Simulation summary

| compound | space group | case | measured | method | remark | result |
|---|---|---|---|---|---|---|
| (101) Ni3Ga3Al surface | I41/acd | - | - | r²SCAN | on the Ni3Ga2Al2 side of (101), nearest to Ni | barrier to splitting gaseous H2 in r2SCAN 0.08 eV |
| sodium germanate | Cmc21 | - | - | HISS | - | theoretical band gap by HISS 5.93 eV; theoretical excess of the least direct gap over the band gap by HISS 0.22 eV |
| CaDyCo2Si2 | P4/nmm | - | - | r²SCAN | - | volume 17.8 Å³ per atom |
| LuMn2SiN | Cmcm | - | - | HSE06 | - | theoretical band gap 0.00 eV |
| K2Ba5F12 | P1 | - | - | r2SCAN+rVV10 | - | volume 21.2 Å³ per atom |
| Ba3Y2O6 | Cmce | - | - | HSE06 | - | theoretical band gap 4.22 eV |
| LaO | P-3m1 | - | - | r²SCAN | the magnetic order is undecided | largest atomic moment 0.07 μB; magnetisation 0.01 T; size of the spin polarisation at Fermi level 2 % |
| Mn5FeCr6N12 | P4/mmm | - | - | r²SCAN | - | theoretical band gap 0.00 eV |
| γ′-trinickel aluminide | Pm-3m | - | shear modulus = 77.8 GPa (L1_2), Young's modulus = 203.1 GPa (polycrystal, 298 K) | r²SCAN | - | shear modulus 102 GPa; Young's modulus 261 GPa |
| (0001) Li6Zn2P surface | P-3m1 | - | - | r²SCAN | - | adsorption energy of whole N2 in r2SCAN -0.59 eV |
| Pd2S3 | Pmmn | neutral sulfur-site vacancy (V_{S}) | - | r2SCAN+rVV10 | - | change of the net moment by a vacancy 0.00 μB |
| Li3Cu(SO4)2·2H2O | P1 | - | - | r²SCAN | - | formation energy -1.55 eV per atom |
| LaPd6ThSe4S4 | P2/m | - | - | r²SCAN | - | volume 20.5 Å³ per atom |
| (0001) Th2N2H surface | P-3m1 | - | - | r²SCAN | - | surface energy 0.34 J/m² |
| Ag3F5 | C2/m | - | - | r²SCAN | - | density 5.84 g/cm³; energy above competing phases 17 meV/atom; cohesive energy 2.88 eV/atom; states at Fermi level 0.28 per eV per atom |
| Na2SbAsTe4 | P2/m | - | - | r2SCAN+rVV10 | - | density 5.26 g/cm³; energy above competing phases 30 meV/atom; cohesive energy 2.73 eV/atom |